Compound; Space group; System; observed; Functional; Result
Sc2TiVSi2; P-4m2; -; -; DFT-PBE; "D_calc 3.89 g cm⁻³; ΔE vs. competing phases 20 meV/atom; E_coh per atom 5.33 eV per atom; electronic DOS g(E_F) 0.92 per eV per atom"
Ni3SeS; R3; -; -; DFT-PBE; "D_calc 6.65 g cm⁻³; ΔE vs. competing phases 4 meV/atom; E_coh per atom 4.31 eV per atom; electronic DOS g(E_F) 0.43 per eV per atom"
CsBeVO4; P-3m1; -; -; r2SCAN+rVV10; "D_calc 4.06 g cm⁻³; E_coh per atom 5.71 eV per atom"
Li4Ca(BO3)2; Pnnm; -; -; DFT-r2SCAN; "D_calc 2.40 g cm⁻³; ΔE vs. competing phases -5 meV/atom; E_coh per atom 5.54 eV per atom"
inverse spinel diiron nickel tetraoxide; Imma; -; NiFe2O4 (Fd-3m): density 5.38 g/cm³ (theoretical (fully dense) density); DFT-r2SCAN; "D_calc 5.44 g cm⁻³; ΔE vs. competing phases -42 meV/atom; E_coh per atom 5.20 eV per atom"
BaTaSe3; P63/mmc; -; -; DFT-r2SCAN; "D_calc 6.91 g cm⁻³; E_coh per atom 5.04 eV per atom; electronic DOS g(E_F) 0.26 per eV per atom"
γ-MnO(OH); P21/c; -; density 4.33 g/cm³ (manganite, given as specific gravity); r2SCAN+rVV10; "D_calc 4.39 g cm⁻³; ΔE vs. competing phases -28 meV/atom; E_coh per atom 4.63 eV per atom"
Pb2PtO6; Pnnm; ISPIN = 1; -; DFT-r2SCAN; "D_calc 8.56 g cm⁻³; E_coh per atom 3.97 eV per atom"
trirutile LiCoFeF6; -; -; -; r2SCAN+U; "D_calc 3.94 g cm⁻³; ΔE vs. competing phases -10 meV/atom"
LuIr2; P6_3/mmc; -; -; DFT-PBE; "D_calc 17.58 g cm⁻³; ΔE vs. competing phases -136 meV/atom; E_coh per atom 7.09 eV per atom; electronic DOS g(E_F) 0.34 per eV per atom"
Fe3CrO6; R32; -; -; r2SCAN+U; "D_calc 5.21 g cm⁻³; ΔE vs. competing phases 14 meV/atom"
MnP-type RhSb; -; -; density 10.27 g/cm³ (MnP type, bracketed value, consistent with X-ray cell); DFT-r2SCAN; "D_calc 10.01 g cm⁻³; ΔE vs. competing phases -69 meV/atom; E_coh per atom 4.52 eV per atom; electronic DOS g(E_F) 0.37 per eV per atom"